First-principles data

Task: estimate the MACE-MPA-0 (machine-learned potential) result for an atomically thin sheet of BiSc$_3$Se$_2$TeS$_3$.
Answer: energy of mixing from BiSc3Se2Te4 and BiSc3Se2S4 as such sheets 2.827 meV/atom